First-principles data

Compound, Space group, Functional, Remark, Heat of formation [eV atom⁻¹]
LiIn3Sb2Te2, P-4m2, SevenNet-0 (machine-learned potential), -, -0.39
Ti6Mo2CuNi3, I4mm, HSE, -, -0.19
VNb₂CN₂, Cm, BLYP, doubtful: it includes the strain energy of another functional's geometry, -0.89
HfTiPb₂O₆, P4mm, SCAN, doubtful: it includes the strain energy of another functional's geometry, -2.69
ZrLaC, Pmmn, PET-OMat-S (machine-learned potential), -, -0.44
SbGa₃Se₄TeS, Cm, r²SCAN+SOC, doubtful: it includes the strain energy of another functional's geometry, -0.48
Ga₂In₂P₃Sb, Amm2, PBEsol+D3(BJ), -, -0.13
Ni₂Nb, I4/mmm, MACE-MPA-0 (machine-learned potential), -, -0.26
Al₆GaP₄As₃, R3m, GGA-PBEsol, -, -0.48
YRhPtAu, Pmmm, PET-OMAD-S (machine-learned potential), -, -0.77
Zn₃S₂Se, R3m, GGA-PBEsol, -, -0.76
AgRuMo₂, P4mm, GGA-PBEsol, -, 0.41
Ni₃Y₂P₄, P-4m2, LAK, doubtful: it includes the strain energy of another functional's geometry, -1.00
V₆CN₅, Amm2, r²SCAN, -, -1.03
ordered Sn₀.₂₅Ge₀.₃₇₅Si₀.₃₇₅, Cm, r²SCAN+rVV10, -, 0.08
CaPb2TeO6, C2/m, MS-PBEl, -, -1.49
YSc2GaN4, Pmm2, HSE, -, -1.33
PdNiNb, I4mm, r²SCAN, -, -0.29
Sn₄Au₃CuSb₄, P-43m, r²SCAN+rVV10, doubtful: it includes the strain energy of another functional's geometry, 0.04
Bi₃SbS₄O₄, Amm2, MACE-MPA-0 (machine-learned potential), -, -0.88
Al₂Ga₃InP₆, C222, PET-OMAD-S+D3(BJ) (machine-learned potential), -, -0.37
Ni₂Zr₂GeSi, P4mm, r²SCAN, -, -0.85
AlZnNb₄C₂, P-6m2, N12, -, -0.54
RbCuC2, P4/mmm, HSE, -, 0.24
Al₂Ga₂Ca, P4/nmm, HSE, -, -0.33
In₆Au₂CuPd₃, R-3, TM, -, -0.23
AlSbO₄, Cmcm, LDA, doubtful: it includes the strain energy of another functional's geometry, -2.23
CoKTe₂, R3m, PET-OMat-S (machine-learned potential), -, -0.42
AlZnNi₃Ca, P2/m, HSE, -, -0.32
CuScMg, I4mm, r²SCAN+rVV10, -, -0.12
Mg3Mn2HgS6, P3m1, r²SCAN+rVV10, not the ground state, -1.26
Sn4ZrS4Se6, P3m1, r²SCAN+D3(BJ), -, -0.74